Simulation summary

We ran a learned potential on Li₂ZnO₂ [Fdd2, #43] (pair: Li Zn) and found that its lowest two-atom swap energy from a machine-learned potential is 0.37 eV and its ΔE of the lowest-energy competing ordering in a small cell (machine-learning potential) is 4 meV/atom.
We ran a learned potential on Pd2PbSn3 [R3m] (pair: Pb Sn) and found that its lowest two-atom swap energy from a machine-learned potential is -0.14 eV and its ΔE of the lowest-energy competing ordering in a small cell (machine-learning potential) is -12 meV/atom.
We ran a learned potential on PtCuAl [P3̄m1, #164] (pair: Al Cu) and found that its lowest two-atom swap energy from a machine-learned potential is 0.48 eV and its ΔE of the lowest-energy competing ordering in a small cell (machine-learning potential) is 21 meV/atom.
We ran a learned potential on Cu2MgSiTe4 [I-42m] (pair: Cu Mg) and found that its lowest two-atom swap energy from a machine-learned potential is 0.33 eV and its ΔE of the lowest-energy competing ordering in a small cell (machine-learning potential) is 13 meV/atom.